formula, space group, method, result
Ge2Se2SnTe, Cmc2_1, HSE06, computed single-layer band gap 1.09 eV
gold niobium telluride (AuNb2Te4), P3m1, r2SCAN+rVV10, computed single-layer band gap 0.00 eV
GaSbTe3, P21/m, HSE06, computed single-layer band gap 0.67 eV
C8H10Cd2N4O10S, P-1, HSE06, computed single-layer band gap 5.00 eV
FeCl2 (iron(II) chloride), C2/m, HSE06, computed single-layer band gap 3.18 eV
C24H30CdN4O10S2, C2, HSE06, computed single-layer band gap 5.15 eV
Br2GdH, P6_3/mmc, r2SCAN+rVV10, "computed single-layer band gap 3.57 eV; computed Eg,dir (monolayer) 3.58 eV"
magnesium iron chloride (Mg3FeCl8), C2/m, HSE06, computed single-layer band gap 3.91 eV
copper gold indium oxide (CuAu2InO6), C2/c, r2SCAN+rVV10, "computed single-layer band gap 0.91 eV; computed Eg,dir (monolayer) 1.43 eV; computed monolayer band gap with spin-orbit coupling 0.92 eV"
NbS2 (niobium disulphide), Cmcm, HSE06, computed single-layer band gap 0.69 eV
AgBSe2, P-1, HSE06, computed single-layer band gap 2.59 eV
CaHI, P4/nmm, r2SCAN+rVV10, "computed single-layer band gap 4.32 eV; computed Eg,dir (monolayer) 4.48 eV; computed monolayer band gap with spin-orbit coupling 4.16 eV"